DFT results

Be17Ta2 [No. 166], neutral Be_Ta, supercell of 38 atoms by r²SCAN -> average DOS within approximately ±0.4 eV of the Fermi level 0.145 states/eV per atom
La3HfSb5 [No. 193] by MS0 -> average DOS within approximately ±0.4 eV of the Fermi level 0.291 states/eV per atom
ZrIrFe [Imma] by r²SCAN -> average DOS within approximately ±0.4 eV of the Fermi level 0.747 states/eV per atom, near-EF spin polarization -20.56 %, maximum spin magnetic moment on a single atom 2.770 μB
AlB2 (aluminum diboride) [No. 191], Mn_Al, 1/24 substitution by PBEsol+SOC -> average DOS within approximately ±0.4 eV of the Fermi level 0.140 states/eV per atom, total spin magnetic moment of the cell 2.278 μB, maximum spin magnetic moment on a single atom 2.121 μB, maximum absolute site-resolved orbital moment m_orb 0.002 μB
Mg14AgIn [No. 123] by r2SCAN-L -> average DOS within approximately ±0.4 eV of the Fermi level 0.420 states/eV per atom
Nb4Pt4S15Br [No. 156] by rev-vdW-DF2 -> average DOS within approximately ±0.4 eV of the Fermi level 0.351 states/eV per atom
La4Rh3 [No. 220], neutral Rh_i, supercell of 28 atoms by HSE06 (remark: doubtful: the average over energy may be far from the value at the Fermi level itself, and can even change the other way) -> average DOS within approximately ±0.4 eV of the Fermi level 0.469 states/eV per atom
Hf8C3N3S2 [P-3m1], neutral C-on-S antisite, 48-atom cell by r²SCAN -> average DOS within approximately ±0.4 eV of the Fermi level 0.247 states/eV per atom
TaMo2BC [No. 26] by rev-vdW-DF2 -> average DOS within approximately ±0.4 eV of the Fermi level 0.513 states/eV per atom
Pt4SSe4Te3 [No. 1], Sb_Pt (next to 1 S, 1 Se and 4 Te), 1/8 substitution by r2SCAN+rVV10 -> average DOS within approximately ±0.4 eV of the Fermi level 0.229 states/eV per atom
SrPd2Ga [No. 59] by GGA-PBEsol -> average DOS within approximately ±0.4 eV of the Fermi level 0.354 states/eV per atom
Sr3Cu2Ge3 [No. 63] by GGA-PBEsol -> average DOS within approximately ±0.4 eV of the Fermi level 0.505 states/eV per atom, modulus of rigidity (Hill average) 25.68 GPa, VRH-averaged elastic modulus E 65.42 GPa, Poisson's ratio (Voigt–Reuss–Hill average) 0.274, longitudinal wave speed cL in a polycrystal 3.943 km/s, aggregate shear-wave velocity VS 2.201 km/s
VIr3 [Pm-3m], Mg substituting for V, 12.5% Mg by GGA-PBEsol -> average DOS within approximately ±0.4 eV of the Fermi level 0.629 states/eV per atom
Ba4Ag3Cu [Pmm2], neutral Ag-on-Cu antisite, 32-atom cell by vdW-DF2 -> average DOS within approximately ±0.4 eV of the Fermi level 0.779 states/eV per atom
PtNi2CuAl4 [No. 99] by HSE06 -> average DOS within approximately ±0.4 eV of the Fermi level 0.263 states/eV per atom
Ti2Pt9In [No. 123] by TM -> average DOS within approximately ±0.4 eV of the Fermi level 0.414 states/eV per atom
HfZr3N2 [No. 164], neutral Zr_Hf, supercell of 36 atoms by r2SCAN+SOC -> average DOS within approximately ±0.4 eV of the Fermi level 0.678 states/eV per atom
Cr [Im-3m], Co substituting for Cr, 6.25% Co by r²SCAN -> average DOS within approximately ±0.4 eV of the Fermi level 0.794 states/eV per atom, near-EF spin polarization 2.76 %, total spin magnetic moment of the cell 2.288 μB, maximum spin magnetic moment on a single atom 1.648 μB
Sc2NiAl [Pmm2], neutral Ni vacancy, 32-atom cell by r2SCAN+rVV10 -> average DOS within approximately ±0.4 eV of the Fermi level 0.594 states/eV per atom
VTa4NbC6 [No. 156], Mn_V, 1/4 substitution by r²SCAN -> average DOS within approximately ±0.4 eV of the Fermi level 0.346 states/eV per atom, near-EF spin polarization 7.53 %, total spin magnetic moment of the cell 5.024 μB, maximum spin magnetic moment on a single atom 2.900 μB
CaLaAl2Si2 [No. 164], neutral v_Ca, supercell of 24 atoms by vdW-DF-cx -> average DOS within approximately ±0.4 eV of the Fermi level 0.451 states/eV per atom
Ba4ZrTaRu2O12 [No. 166] by GGA-PBEsol -> average DOS within approximately ±0.4 eV of the Fermi level 0.296 states/eV per atom, near-EF spin polarization -62.54 %, maximum zone-centre phonon frequency ω_max of the modelled cell 787.3 1/cm, maximum spin magnetic moment on a single atom 0.872 μB
Pt2CuAl [No. 123] by AM05 -> average DOS within approximately ±0.4 eV of the Fermi level 0.217 states/eV per atom
NbRu3 [No. 139], Mn_Ru (site 2 of 2), 1/24 substitution by r²SCAN -> average DOS within approximately ±0.4 eV of the Fermi level 1.012 states/eV per atom, near-EF spin polarization -2.62 %, total spin magnetic moment of the cell 2.695 μB, maximum spin magnetic moment on a single atom 3.589 μB
NbSe2 [Cm] by GFN1-xTB (tight binding) -> average DOS within approximately ±0.4 eV of the Fermi level 1.049 states/eV per atom
Ca5Al4 [No. 12], Cd_Al (next to 1 Al), 1/16 substitution by HSE06 -> average DOS within approximately ±0.4 eV of the Fermi level 0.564 states/eV per atom
Hf2ZrSnSe8 [No. 10] by HSE06+D3(BJ) -> average DOS within approximately ±0.4 eV of the Fermi level 0.110 states/eV per atom
Ba3SrRu4O12 [No. 6] by GGA-PBEsol -> average DOS within approximately ±0.4 eV of the Fermi level 0.561 states/eV per atom, near-EF spin polarization -4.13 %, maximum spin magnetic moment on a single atom 0.903 μB
CoAsS (cobalt sulfarsenide) [No. 31], Se_S, 1/8 substitution by LDA -> average DOS within approximately ±0.4 eV of the Fermi level 0.186 states/eV per atom
W2MoCo3 [No. 25], neutral v_Mo, supercell of 36 atoms by r²SCAN -> average DOS within approximately ±0.4 eV of the Fermi level 0.848 states/eV per atom, near-EF spin polarization -23.41 %, total spin magnetic moment of the cell 22.94 μB, maximum spin magnetic moment on a single atom 1.658 μB
CoPtO4 [I41md], Fe substituting for Co, 1 in 4 by PBEsol+U -> average DOS within approximately ±0.4 eV of the Fermi level 0.446 states/eV per atom, near-EF spin polarization 10.65 %, total spin magnetic moment of the cell 11.48 μB, maximum spin magnetic moment on a single atom 4.087 μB
LaPd2Al4Si [No. 129], Sn_Si, 1/4 substitution by r2SCAN+D3(BJ)-ATM -> average DOS within approximately ±0.4 eV of the Fermi level 0.334 states/eV per atom